Within r2SCAN, Nd3W2N6 (I4/mmm, #139) is found to have a density of 9.52 g/cm³, an energy above competing phases of 43 meV/atom and a states at Fermi level of 0.24 per eV per atom.

HfTaAlC (P6_3mc, #186) was studied in r2SCAN, where its logarithmic mean energy of the phonons that couple in r2SCAN equals 22.8 meV and its product of λ and the phonons' mean square energy in r2SCAN equals 336 meV².

Within r2SCAN, strontium magnesium tungstate (Sr2MgWO6) (C2/m, #12) is found to have a density of 6.43 g/cm³ and a cohesive energy of 6.05 eV/atom.

K2ZnSe2 (Ibam, #72) was studied in perturbation theory (r²SCAN), where its electronic permittivity, as AMSET was given it equals 4.0.

A (11-24)-oriented surface of AlGe (P6_3/mmc, #194) was studied in r2SCAN (remark: perhaps lowered by a distortion), where its surface energy equals 0.18 J/m2.

Within PBEsol, U3P2S (P-3m1, #164) is found to have a mean spin polarisation of a current that phonons alone scatter of -80 %, a largest spin polarisation along any direction of a current that phonons alone scatter of 81 %, a size of the mean spin polarisation of a current that phonons alone scatter of 80 % and a phonon-limited resistivity at 300 K along the best direction of 13.27 μΩ cm.

Within Boltzmann equation in r²SCAN+rVV10, LaBiS3 (P2_1/m, #11) is found to have a share of the lattice thermal conductivity that is tunnelling between modes at 300 K by the Boltzmann equation in r2SCAN of 11.66 %, a ratio of the lattice thermal conductivity in r2SCAN with dispersion forces at 300 K in the best direction to that in the worst of 1.97, a lattice thermal conductivity in r2SCAN with dispersion forces at 300 K in the worst direction of 1.39 W/(m K), a mean width of the phonons, as a share of their frequency, in r2SCAN with dispersion forces at 300 K of 3.5 % and a mean lattice thermal conductivity at 300 K by the Boltzmann equation in r2SCAN of 1.99 W/(m K).

NaNd5Se8 (I-4, #82) was studied in r²SCAN with independent particles and HSE06's gap, where its spread of the onset of absorption between polarisations equals 0.12 eV, its electronic permittivity by independent particles equals 8.05, its limiting solar efficiency of a film 500 nm thick equals 11.4 % and its absorption coefficient at 589 nm equals 0.00 per μm.

CoTa6C3S6 (C2/m, #12) was studied in r2SCAN, where its width of the hyperbolic range of photon energy equals 0.46 eV, its chroma C* equals 6, its lightness L* equals 65.1, its redness a* equals -1, its yellowness b* equals -6 and its least plasma energy over polarisations equals 0.97 eV.

A (01-18)-oriented surface of Sc3GeTe2 (R-3m, #166) was studied in r2SCAN, where its surface energy equals 0.85 J/m2.

normandite (NaCaMnTiSi2O8F) was studied in r²SCAN+U, where its bulk modulus equals 114 GPa.

Within r2SCAN, Sr4Se3S (R-3m) is found to have a magnetic moment of 0.00 μB/atom.